{"formula": "reaction Ru(CH3CH)Cp(CO)2* → RuCp(CO)2* + CH3CH* on Ru(10-11)", "xc": "harmonic transition-state theory on optB88-vdW//rev-vdW-DF2", "remark": "the same calculation in rev-vdW-DF2 missed its lab check on barriers; the barrier may be far too high, as the path may not begin at the reactant's lowest pose", "log10 of the rate constant of the forward reaction in s⁻¹ at 200 °C": 6.4, "log10 of the rate constant of the forward reaction in s⁻¹ at 300 °C": 7.6, "log10 of the rate constant of the forward reaction in s⁻¹ at 400 °C": 8.5, "log₁₀(k_−1/s⁻¹), reverse step, per site with θ = 1 for each reacting adsorbate, T = 300 °C": 3.7}
{"formula": "4H-SiC", "sg": "P6_3mc", "case": "Va_C–F_C complex, 4H polytype, charge +2, spin 1/2, on the quasi-cubic site of C and the quasi-cubic site of C, about C1 symmetry, nucleus: C with 4 Si at 1.86 to 1.90 Å, 4.85 Å from the atom with the most spin", "xc": "HSE", "A(¹³C) principal value (smallest in magnitude) [MHz]": 21.2, "principal ¹³C hyperfine coupling constant of intermediate magnitude [MHz]": 21.4, "¹³C hyperfine tensor eigenvalue with the largest absolute value [MHz]": 35.9, "part of the ¹³C hyperfine constant a_iso due to core-electron spin polarization [MHz]": -4.64}
{"formula": "InGaZnO4", "sg": "P2/m", "case": "Si_Ga–N_O complex, Ga and Zn ordered in rows, charge 0, C1 symmetry, local vibrational mode: the highest of 4, shared by the defect's N and Si", "xc": "HSE06 at r2SCAN's lattice", "remark": "its lab check passed, but had no case like this", "harmonic vibrational wavenumber [cm-1]": 916}
{"formula": "amorphous indium gallium zinc oxide with an atomic ratio of In:Ga:Zn = 3:1:2", "case": "O atom (bonded to 2 In and 1 Ga; 3.41 Å from the defect) at interstitial H (charge -1; as a hydroxyl; nearest metals Ga at 2.4 Å, In at 2.6 Å, In at 2.7 Å, Zn at 3.3 Å and In at 3.6 Å)", "xc": "r²SCAN", "remark": "not checked against measurements; a learned potential made the glass; it may ionize in a larger cell; metals trap two of the electrons, and in HSE06 such forms are almost never as stable as charge +1; without the cell's charged background, about 0.2 eV higher per unit of positive charge; with the core hole its sign may differ", "O 1s XPS binding energy shift (initial-state approximation) referenced to the mean of all O sites in the defect-free film [eV]": -0.30, "initial-state chemical shift of the O 1s XPS binding energy from the same atom's defect-free value [eV]": 0.01}
{"formula": "a-Al2O3 (7.2 OH/nm²)", "case": "reaction MoCl5 → MoCl4* + Cl* at a full inhibitor layer of (dimethylamino)dimethyl(octyl)silane (bound by SiMe2(nOct)(NMe2) + H* → SiC10H23* + C2H7N; 2.7 per nm²), less one molecule per cell,, 1.11 nm² cell", "xc": "r2SCAN+rVV10", "remark": "not checked against measurements; energies may be too low, as the slab itself rearranged; in the adsorbed product the ligand only bridges to the surface; one patch of a glass that a learned potential made; the slab has a lower form", "reaction energy from the separated reactants to the adsorbed products [eV]": -1.00}
{"formula": "single gas-phase pair of neutral Nb and Cs atoms", "case": "lowest electronic state found, head-on collision, by centre-of-mass energy", "xc": "scalar-relativistic MP2", "remark": "not checked against measurements; less sure, as one determinant describes the pair poorly", "minimum interatomic separation R_min in a collision at 1 eV [Å]": 2.294, "minimum interatomic separation R_min in a collision at 3 eV [Å]": 2.108, "minimum interatomic separation R_min in a collision at 10 eV [Å]": 1.833}
{"formula": "amorphous indium gallium zinc oxide with an atomic ratio of In:Ga:Zn = 10:1:1", "case": "O atom (bonded to 3 In; to 4 In without the defect; 3.95 Å from the defect) at interstitial H (charge +1; as a hydroxyl; nearest metals In at 2.6 Å, In at 2.6 Å, In at 3.0 Å, In at 3.1 Å and In at 3.2 Å)", "xc": "LAK on r2SCAN geometries", "remark": "such values missed their lab check; a learned potential made the glass; includes a lasting rearrangement of the glass", "NQCC C_Q for ¹⁷O [MHz]": 2.82}
{"formula": "polar Pca2₁ Hf0.5Zr0.5O2 containing Gd on 6.25% of cation sites together with compensating O-site vacancies on 1.56% of O sites", "case": "(111) film at -2% biaxial strain, one quasi-random Hf15Zr15Gd2O63 cell, uniform polarization reversal with oxygen crossing the cation planes, through Pbcm", "xc": "HSE06 on r2SCAN+rVV10 geometries", "remark": "not checked against measurements", "transition-state energy for polarization switching, relative to the initial polar state [meV per formula unit]": 157.4}
{"formula": "reaction 3 Al(CH3CH(CH2)CH3)3(g) + Ti(C6H6)2(g) → Al3Ti(s) + 2 C6H6(g) + 9 CH3C(CH2)CH3(g) + 9/2 H2(g)", "xc": "optB88-vdW//rev-vdW-DF2", "remark": "this method missed its lab check, putting depositions too far uphill", "electronic reaction energy ΔEr [eV]": 5.11, "thermodynamic driving force as ΔG of reaction at 200 °C, each gas at 1 bar [eV]": -4.10, "thermodynamic driving force as ΔG of reaction at 300 °C, each gas at 1 bar [eV]": -5.76, "thermodynamic driving force as ΔG of reaction at 400 °C, each gas at 1 bar [eV]": -7.41}
{"formula": "amorphous TiO2 with 4.1 OH per nm²", "case": "reaction O-H* + HfCp(OMe)3 → O-Hf(OMe)3* + CpH (HfCp(OMe)3 = (cyclopentadienyl)trimethoxohafnium), 1.46 nm² cell", "xc": "HSE06-D3(BJ)//r2SCAN+rVV10", "remark": "r2SCAN+rVV10 missed its lab check on barriers; a higher saddle may lie on the way; one patch of a glass that a learned potential made", "energy barrier with respect to the adsorbed state [eV]": 1.05, "transition-state energy referenced to the reactants at infinite separation [eV]": -1.19}
{"formula": "a-MgSiO3", "case": "reaction Mg-O + H2O → Mg-OH + H-O of one molecule with one Mg-O bond, at one 2.35 Å bond picked as typical, with the attacked Mg bonded to 6 O, and the leaving O to 1 Si and 3 Mg at angles of 79°, 113° and 126° to the bond", "xc": "PBE0-D3(BJ) on r2SCAN+rVV10 geometries", "remark": "a learned potential made the glass", "computed band gap at Γ of the host cell before the molecule is added [eV]": 6.43}
{"formula": "Mg-on-Ga substitutional defect near the amorphous Al2O3/amorphous InGa3Zn2O8 heterointerface", "case": "2.3 Å into the amorphous InGa3Zn2O8 from interface 1", "xc": "TASK", "remark": "one site in one model; the glass itself may hold the carrier; the same calculation in HSE06 missed its lab check", "trap energy ET − EV for the 0/-1 transition, with respect to the a-InGa3Zn2O8 valence band [eV]": 0.00}